DFT results

We ran r²SCAN+rVV10 on C3H9ClSi (No. 11) (under 1.5 GPa) (remark: doubtful) and found that its me* is 1.03 m_e. When Ga2Sc3N5 (gallium scandium nitride) (No. 12) is calculated with DFT-r2SCAN, the me* is 0.48 m_e. We ran DFT-PBEsol on ScInN2 (scandium indium nitride) (No. 156) and found that its me* is 0.19 m_e. When C6 F6 (No. 14) is calculated with r²SCAN+D3(BJ)-ATM, the me* is 0.68 m_e. When Al2STe2 (Imm2) is calculated with DFT-HSE06, the me* is 0.35 m_e. When Cl1 H1 S1 Ti1 (No. 160) ((0001) biaxial strain, ε = +1.6%) is calculated with DFT (LDA), the me* is 1.36 m_e. We ran HLE17 on Ag1 H1 S1 (No. 39) and found that its me* is 0.51 m_e. We ran TASK on mercury selenide (No. 154) (uniaxially strained by +1.6% along [1-100]) and found that its me* is 0.52 m_e. As measured, unstrained HgSe (F-43m) has an electron mass of 0.03 m_e (density-of-states). We ran DFT (LDA) on AgF2H (R-3m) and found that its me* is 0.53 m_e. When KBiHf2O6 (potassium bismuth hafnium oxide) (No. 146) is calculated with DFT-PBEsol, the me* is 0.51 m_e. When Ca1 O8 Rb2 Se2 (No. 166) ((0001) biaxial strain, ε = -2.25%) is calculated with vdW-DF-C09, the me* is 0.49 m_e. We ran LDA (VWN) on Sr4CuAuSb2 (strontium copper gold antimonide) (No. 123) (remark: doubtful: the gap is so narrow that the bands may be inverted) and found that its me* is 0.15 m_e. When rhombohedral perovskite lanthanum aluminate is calculated with DFT (LDA), the me* is 0.74 m_e. When CSe (Pnma) is calculated with DFT (LDA), the me* is 1.57 m_e. We ran DFT-PBEsol on As1 Li2 S4 Tl1 (No. 121) ((100) biaxial strain, ε = +1%) and found that its me* is 1.87 m_e. When bismuth tungstate (No. 12) (uniaxially strained by -4.5% along [010]) is calculated with DFT-PBEsol, the me* is 1.67 m_e. When S1 Se1 W1 (No. 187) ((0001) biaxial strain, ε = +1%) is calculated with GLLB-SC, the me* is 0.40 m_e. We ran TASK on B2 Ga1 P3 (No. 44) and found that its me* is 0.32 m_e. We ran rev-vdW-DF2 on silicon tetrabromide (No. 217) (under 0.5 GPa) and found that its me* is 1.15 m_e. When YInF6 (yttrium indium fluoride) (No. 148) is calculated with DFT-r2SCAN, the me* is 0.66 m_e. We ran DFT-PBEsol on Cs2MoOCl5 (I4mm) and found that its me* is 1.80 m_e. We ran BEEF-vdW on scandium fluoride (No. 194) (same cell size and shape as YF3) (remark: doubtful) and found that its me* is 4.39 m_e. When SrPb2Br6 (strontium lead bromide) (No. 166) is calculated with DFT-HSE06, the me* is 0.47 m_e. When tetragonal potassium niobate is calculated with vdW-DF2 (remark: doubtful: the cells may differ in a second way, such as a distortion that only some of them made, so their differences needn't come from the stated change), the me* is 0.45 m_e. When silica (No. 19) ((001) biaxial strain, ε = +1%) is calculated with DFT-r2SCAN, the me* is 0.55 m_e. Experiment gives SiO2 (amorphous) an electron mass of 0.5 m_e (film, tunnelling effective mass, thermally grown thin oxide, Fowler-Nordheim tunnelling). We ran MS2 on Ag1 Bi1 Se4 Si1 (No. 82) and found that its me* is 0.48 m_e. We ran r²SCAN+D3(BJ) on 2H-gallium(II) sulfide and found that its me* is 0.45 m_e. We ran r²SCAN+D3(BJ) on YbOCl (R-3m) (-3% uniaxial strain along [11-20], other dimensions held) and found that its me* is 1.17 m_e. We ran DFT-HSE06 on Br2 Cu1 Fe1 I2 (No. 1) ((010) biaxial strain, ε = +2%) (remark: doubtful) and found that its me* is 8.12 m_e. We ran DFT-r2SCAN on Cd6 S2 Se5 Zn1 (No. 160) (-3.6% (0001) biaxial strain, out-of-plane dimension fixed) and found that its me* is 0.12 m_e. When Rb2Pb2AsP (R3m) (on the lattice of Cs2Pb2AsP) is calculated with DFT-HSE06, the me* is 0.24 m_e. When Al3 Ga3 S6 Se2 Te1 (No. 8) ((001) biaxial strain, ε = +3%) is calculated with DFT-HSE06, the me* is 0.28 m_e.